breyite (CaSiO$_{3}$), Sc$_{\mathrm{Ca}}$ (site 1 of 3), site fraction 1/6 | r2SCAN+D3(BJ)-ATM | total spin moment per cell: 0.936 Bohr magnetons | largest on-site spin moment: 0.595 Bohr magnetons
Ta3W3Mo [Cm], neutral Ta vacancy (site 1 of 3), 28-atom cell | r2SCAN | max. displacement of host atoms: 0.110 Å
MgHf3Ti2Ni6 [Immm] | MACE-MPA-0 (machine-learned potential) | atomic volume: 15 A^3/atom
(010) orthorhombic SrN$_{6}$ surface [#70], 11.5 Å thick | HSE06 | E$_{vac}$ − E$_{VBM}$: 6.4 eV
monoclinic Sn$_{8}$AuAg [#13] | r2SCAN | average distance d$_{avg}$ from Ag to the 8 nearest atoms: 2.914 Å
tetragonal Ru$_{2}$Mn$_{4}$Nb$_{5}$Hf [#107], near configuration | BEEF-vdW | electronic DOS in a window of about ±0.4 eV centered on the Fermi energy: 0.614 states/eV per atom
monoclinic Co$_{4}$Si$_{5}$ [#11], Ir$_{\mathrm{Co}}$ (site 2 of 4), site fraction 1/16 | r2SCAN | lattice parameter a: 5.559 Å | b: 3.390 Å | lattice parameter c: 11.66 Å | doped-site bond distance d$_{avg}$, averaged over the 7 nearest neighbours: 2.448 Å | per-atom volume change ΔV/V$_{0}$: 1.325 %
hexagonal Ga$_{2}$TeS [#186] | rVV10 | lowest zone-centre optic mode frequency (negative when imaginary): 17.14 cm-1
(100) tetragonal InAu$_{2}$Pd surface [#119], 10.3 Å thick | WC (remark: doubtful) | electronic DOS in a window of about ±0.2 eV centered on the Fermi energy: 0.469 states/eV per atom
CaAu6Zn6 [P6/mmm], neutral Au-on-Zn antisite, 39-atom cell, from the pure elements | r2SCAN | formation energy E$_{f}$: 0.2 eV
RuIr3 [I4/mmm] | PBEsol+DMFT | long-time d-shell moment in the paramagnet (maximum over sites): 0.104 Bohr magnetons | maximum equal-time d-shell moment: 1.563 Bohr magnetons
tetragonal Al$_{3}$Fe$_{4}$Si [#123], Ge$_{\mathrm{Al}}$ (14-fold site), site fraction 1/12 | PBEsol | electronic DOS in a window of about ±0.4 eV centered on the Fermi energy: 0.952 states/eV per atom | spin polarization P close to the Fermi level: -34.97 % | total spin moment per cell: 5.478 Bohr magnetons | largest on-site spin moment: 0.677 Bohr magnetons
rhombohedral Cu$_{3}$Ir$_{2}$Mo$_{3}$ [#155], V$_{\mathrm{Ir}}$[0], pure-element reservoirs, 32-atom supercell | MACE-MPA-0 (machine-learned potential) | formation energy E$_{f}$: 2.9 eV
monoclinic Ga$_{2}$In$_{2}$STe$_{5}$ [#8], V$_{\mathrm{Ga}}$[0] (site 2 of 2), 30-atom host supercell | HSE06 | calculated widest DOS gap near the Fermi level E$_{F}$: 0.921 eV | calculated occupied-unoccupied gap: 0.000 eV
monoclinic SnLiBr$_{3}$ [#11] | MS2 (remark: doubtful: it includes the strain energy of another functional's geometry) | formation energy from the elements: -1.2 eV atom⁻¹
1T-VSe$_{2}$ [#164] | r2SCAN+D3(BJ) | electronic DOS in a window of about ±0.4 eV centered on the Fermi energy: 0.581 states/eV per atom | spin polarization P close to the Fermi level: 78.59 % | largest on-site spin moment: 1.319 Bohr magnetons
tetragonal Al$_{2}$CuLiSe$_{4}$ [#121], Cd$_{\mathrm{Al}}$, site fraction 1/8 | PBEsol | substitutional energy: 1.5 eV
triclinic GaIn$_{7}$AsSb$_{7}$ [#1], V$_{\mathrm{In}}$[0] (site 5 of 7), 48-atom host supercell | AM05 (remark: doubtful: the moment doesn't fit the electron count, so bands are partly filled on this k-mesh) | total spin moment per cell: 0.566 Bohr magnetons | largest on-site spin moment: 0.096 Bohr magnetons
CsUO3Br [P21/m] | MACE-MPA-0 (machine-learned potential) | formation energy from the elements: -2.8 eV atom⁻¹
tetragonal NiHfSi$_{2}$ [#129], Zn$_{\mathrm{Ni}}$, site fraction 1/8 | MACE-MPA-0 (machine-learned potential) | substitutional energy: 0.9 eV
orthorhombic Ti$_{2}$NbSr$_{3}$O$_{9}$ [#65], V$_{\mathrm{O}}$[0] (site 2 of 4), 30-atom host supercell | BLYP | electronic DOS in a window of about ±0.4 eV centered on the Fermi energy: 0.299 states/eV per atom
monoclinic Sb$_{4}$P$_{3}$Se [#6] | PBEsol | electronic DOS in a window of about ±0.4 eV centered on the Fermi energy: 0.372 states/eV per atom
triclinic Al$_{2}$ZnSe$_{3}$Te [#1], Zn$_{\mathrm{Se}}$[0] (site 3 of 3), 35-atom host supercell | HSE06 | average outward displacement of the defect's nearest neighbors: -0.079 Å | max. displacement of host atoms: 0.867 Å
wolframite-type WMgO$_{4}$ [#13], In$_{\mathrm{Mg}}$, site fraction 1/4 | r2SCAN+D3(BJ)-ATM | substitutional energy: 4.2 eV
(100) orthorhombic GaCu$_{2}$Ca$_{2}$ surface [#71], 8.5 Å thick | r2SCAN | calculated energy gap: 0.0 eV
Ti4CoBi2 [I4/mcm], (101) surface, 10.9 Å film | vdW-DF3-opt1 | WF: 3.9 eV
GaSc$_{3}$, (10$\bar{1}$0)-oriented film, approximately 11 Å thick | PBEsol | WF: 3.3 eV
Sr2SnS3 [C2/c], (001) surface, 7.9 Å film | r2SCAN | surface energy: 0.4 J m⁻²
2H-NbSe$_{2}$, S$_{\mathrm{Se}}$, site fraction 1/16 | GFN1-xTB (tight binding) (remark: doubtful: the cells may differ in a second way, such as a distortion that only some of them made, so their differences needn't come from the stated change) | electronic DOS in a window of about ±0.4 eV centered on the Fermi energy: 1.116 states/eV per atom
orthorhombic SnSi$_{13}$ [#44], As$_{\mathrm{Si}}$ (site 1 of 7), site fraction 1/26 | HSE06 (remark: doubtful: it includes the strain energy of another functional's geometry) | substitutional energy: 0.5 eV
Cs2MgCl4 [I4/mmm] | revPBE0 | bulk modulus K: 14 GPa
tetragonal AlIn$_{4}$P$_{4}$Sb [#119], Se$_{\mathrm{P}}$ (next to 4 In), site fraction 1/12 | r2SCAN | lattice parameter a: 4.231 Å | lattice parameter c: 29.85 Å | doped-site bond distance d$_{avg}$, averaged over the 4 nearest neighbours: 2.733 Å | per-atom volume change ΔV/V$_{0}$: 1.786 %